First-principles data

Q: What does r²SCANh give for SrC2-II (C2/c)?
A: The theoretical direct band gap is 3.61 eV, the D_calc is 3.21 g/cc and the decomposition energy (negative if stable) is -6 meV/atom.
When SrC2 (I4/mmm) is measured, the density is 3.19 g/cm³ (pycnometry).

Q: What does r²SCAN+U give for the iron aluminum oxide Fe₂AlO₄ (C2/c)?
A: The theoretical direct band gap is 1.89 eV.

Task: estimate the HSE result for P2O5 (Fdd2).
Answer: theoretical direct band gap 7.63 eV

Task: estimate the HSEsol result for GaLiSiSe₄ (I222).
Answer: theoretical direct band gap 2.84 eV, theoretical electronic band gap E_g with SOC included 2.68 eV, D_calc 4.07 g/cc and decomposition energy (negative if stable) 66 meV/atom

Q: What does HSE give for Zn₄SbSe₂Br (I4̄2m)?
A: The theoretical direct band gap is 1.97 eV and the theoretical electronic band gap E_g with SOC included is 1.73 eV.

Q: What does HSE give for the potassium cobalt oxide K₂CoO₃ (C2/m)?
A: The theoretical direct band gap is 3.09 eV.

Task: estimate the HSE result for Al₅In₅Be₄Li₂Si₈N₂₄ (P1).
Answer: theoretical direct band gap 4.59 eV and D_calc 4.45 g/cc

Task: estimate the r²SCAN+rVV10 result for Sr2VO4F (P21/c).
Answer: theoretical direct band gap 4.41 eV

Task: estimate the HSE result for TlInSiF6 (Fmm2).
Answer: theoretical direct band gap 3.83 eV

Task: estimate the r²SCAN+U result for the sodium lithium magnesium oxide Na₂Li₄Mg₂O₅ (P4₂/mnm).
Answer: theoretical direct band gap 2.99 eV

Q: What does HSE give for ZnMgCa₂As₂Cl₂ (P3m1)?
A: The theoretical direct band gap is 2.20 eV, the D_calc is 3.08 g/cc and the decomposition energy (negative if stable) is 12 meV/atom.

Task: estimate the r²SCAN result for the barium chromium ruthenium oxide Ba₂CrRuO₆ (P6̄m2).
Answer: theoretical direct band gap 0.84 eV

Task: estimate the HSE06+D3 result for the zinc tin antimonide ZnSn₂Sb₂ (C2).
Answer: theoretical direct band gap 0.54 eV and D_calc 5.89 g/cc

Task: estimate the HSE result for ordered CsGe₀.₅Si₀.₅ (P4̄2c).
Answer: theoretical direct band gap 1.96 eV and theoretical electronic band gap E_g with SOC included 1.95 eV

Q: What does HSE give for Cr₈InCd₃AsSe₃S₁₂ (Pm)?
A: The theoretical direct band gap is 1.40 eV.

Task: estimate the r²SCAN+U result for the cobalt manganese oxide CoMn₂O₅ (Cc).
Answer: theoretical direct band gap 0.52 eV